DFT results

When wurtzite GaN doped with 25% In on the cation sites (0 GPa, Ga36In12N48 quasirandom supercell, single configuration) is calculated with r²SCAN (remark: not checked against measurements), the electromechanical coupling kt² is 2.2 %. When the gas-phase reaction Ni(vtms)(CO)3 → Ni(vtms)(CO)2 + CO (vtms: vinyltrimethylsilane) is calculated with a collision-limit estimate on ωB97M-V//PBE0-D3(BJ) (remark: not checked against measurements; at the collision or kT/h limit), the log10 of an upper bound on the high-pressure rate constant in s⁻¹ (400 °C) is 13.1. We ran GGA-PBEsol on the band of the symmetric C-H stretch of CH3 bonded to O (one mode per cell) at the reacting site after the step O-H* + Hf(MeCp)2Me(OMe) → O-Hf(MeCp)2(OMe)* + CH4 on Q³ α-cristobalite SiO2(101) surface (4.9 SiOH nm⁻²) (computational cell 1.6 nm² in area) (remark: not checked against measurements; the product may have lower forms) and found that its infrared intensity (per cell, field normal to the surface) is 20 km/mol. When an O atom (bonded to 1 In and 2 Zn; 3.37 Å from the defect) at interstitial H (charge -1; as a hydroxyl; nearest metals Ga at 2.4 Å, Zn at 2.5 Å, Zn at 2.9 Å, Zn at 2.9 Å and Ga at 3.1 Å) in amorphous InGaZnO4 cooled from the melt at 3 K/ps is calculated with r²SCAN (remark: such values missed their lab check; a learned potential made the glass; metals trap two of the electrons, and in HSE06 such forms are almost never as stable as charge +1; the sign means little, as η is near 1), the quadrupole coupling C_Q of ¹⁷O is 3.96 MHz and the field-gradient asymmetry η is 0.93. We ran GGA-PBEsol on Ir(110)-(1×2), with missing rows and found that its work function is 5.29 eV. When the point defect V_{O} in HfO2 (Pca21, #29) (charge -1, spin 1/2, on the O site with 4 Hf at a mean 2.18 Å, about C1 symmetry, nucleus: O with 3 Hf at 2.02 to 2.17 Å, 5.5 Å from the atom with the most spin) is calculated with r2SCAN on HSE06 geometries (remark: the electron may be partly the host's own), the quadrupole coupling eQVzz/h of ¹⁷O is 1.58 MHz and the net spin on the atom (in its Voronoi cell) is 0.007 electrons. We ran r²SCAN on the Cl-F pair (Cl on Cu's site and F on Cu's site) in Cu (Fm-3m) (108-site supercell) (remark: this method missed its lab check on indium's pairs in Cu and Ag; the two sharing one site, which wasn't tried, may be lower) and found that its binding energy (of the most stable configuration found, positive if they attract) is 0.825 eV. When the gas-phase dissociative ionization e⁻ + HfCl4(thf) → HfCl4⁺ + THF + 2 e⁻ (thf: tetrahydrofuran) is calculated with ωB97M-V//ωB97X-D3(BJ) (remark: not checked against measurements), the thermochemical threshold energy at 0 K is 12.42 eV. We ran r2SCAN on r2SCAN+rVV10 geometries on an F atom (bonded to Hf; accepting an H bond from N; F-Hf 1.98 Å; one of 3 alike) of intact adsorbed HfF4 on amorphous Si3N4 surface with 4.3 NH2 and 4.3 NH groups per nm² (surface coverage 0.86 nm⁻²) (remark: one small patch, and a learned potential made the glass; the surface is metastable, as it has a lower form) and found that its Bader charge of F (ground state) is -0.76 e, its Bader charge of F (with the core hole, counting its charge) is 0.01 e, its adsorbate's gain of Bader electrons with the core hole (which overstates the charge transfer) is 0.12 and its range of the initial-state F 1s shifts over the like atoms (highest less lowest) is 0.20 eV. We ran r2SCAN + T-matrix and Boltzmann transport on the point defect Rh_{Al} in alpha-Al2O3 (R-3c, #167) (isotropic average, with 1e20 neutral defects per cm³) (remark: this method missed its lab check) and found that its lattice thermal conductivity at 300 K (free paths limited by boundaries to 20 nm) is 11.5 W/(m K), its lattice thermal conductivity at 300 K (free paths limited by boundaries to 100 nm) is 18.0 W/(m K) and its lattice thermal conductivity at 300 K (free paths limited by boundaries to 1000 nm) is 26.1 W/(m K). We ran r2SCAN+rVV10 on monoclinic (P21/c) Hf0.5Zr0.5O2 with Nb on 12.5% of the cation sites and N on 6.25% of the anion sites (stress-free, one quasi-random Hf14Zr14Nb4O60N4 cell) and found that its mean Born effective charge of Nb is 6.06 e, its mean Born effective charge of Hf is 5.27 e, its mean Born effective charge of Zr is 5.33 e, its mean Born effective charge of O is -2.66 e and its mean Born effective charge of N is -3.19 e. We ran detailed balance with unit sticking on r2SCAN+rVV10//rev-vdW-DF2 on MoOCl2 adsorbed on the Mo (111) facet (remark: the same calculation in rev-vdW-DF2 missed its lab check on binding energies) and found that its log10 of the desorption rate constant in s⁻¹ (200 °C) is -53.5, its log10 of the desorption rate constant in s⁻¹ (300 °C) is -40.9 and its log10 of the desorption rate constant in s⁻¹ (400 °C) is -32.1.